Computed values

Task: estimate the r²SCAN result for a (100) slab of Mg(NO3)2 (magnesium nitrate) (Pa-3) (outermost layer O, subsurface NO, from the bulk band edges).
Answer: ionization potential 9.23 eV